Simulation summary

Ca3Ga4Si2 (C2/m) by PET-MAD-S 1.6 (machine-learned potential) (remark: without LO-TO splitting) => maximum zone-center phonon frequency (no LO-TO splitting) 375 cm-1